DFT results

## trigonal Cs6Li6Sc47In37Te96 in P-3m1, without spin polarization
r2SCAN+rVV10 results
atomic volume: 30.5 Å³ per atom

## hexagonal V3AuC2 in P63/mmc, (0001)-oriented surface
r2SCAN meta-GGA results
specific surface energy: 1.63 J/m^2